[PBEsol] adsorbed Al monomer at a type-B step (triangular microfacet) on Ru(0001): distance to the nearest Ru atom (at the step's foot) = 2.49 Å, Bader charge (at the step's foot) = 1.13 e, magnitude of its Hirshfeld spin moment (at the step's foot) = 0.00 μB